Computed values

| Formula | Symmetry | Theory | Mean distance from Nb to its 4 nearest neighbours [Å] | Mean distance from Ta to its 4 nearest neighbours [Å] |
|---|---|---|---|---|
| LaScTaNbO₈ | C2, monoclinic | DFT (LDA) | 1.891 | 1.904 |